DFT results

r²SCAN predicts that tetragonal ZnRuCo₂N (space group No. 123) has a colour CIELAB (L*) of 79, a colour CIELAB (a*) of 1, a colour CIELAB (b*) of 11 and a colour CIELAB (C*) of 11. r²SCAN gives monoclinic GaInSr (space group No. 12) a colour CIELAB (L*) of 83, a colour CIELAB (a*) of -4, a colour CIELAB (b*) of -1 and a colour CIELAB (C*) of 4. r²SCAN gives monoclinic Pd₈Si₂P (space group No. 12) an elastic constant (C11) of 220 GPa, an elastic constant (C12) of 147 GPa, an elastic constant (C13) of 144 GPa, an elastic constant (C22) of 257 GPa, an elastic constant (C23) of 173 GPa and an elastic constant (C33) of 225 GPa. r²SCAN gives tetragonal PtPd₂LaP (space group No. 129) a plasma frequency of 3.43 eV, a rms Fermi velocity of 4.69 ×10⁵ m/s, a resistivity times mean free path of 20.8 ×10⁻¹⁶ Ω m², a lowest plasma frequency of 3.23 eV, a highest plasma frequency of 3.80 eV and a resistivity times mean free path along best axis of 18.6 ×10⁻¹⁶ Ω m².